formula  space group  system  functional  CRTA Seebeck coefficient α at 900 K for 10¹⁹ cm⁻³ electron doping [μV/K]  thermoelectric power from the band structure alone for 10¹⁹ holes/cm³ at 900 K [μV/K]
Ge4Rb2Sr  R3m, #160  temperature: 900, doping: 19  a constant relaxation time in r2SCAN with spin-orbit coupling  -454  593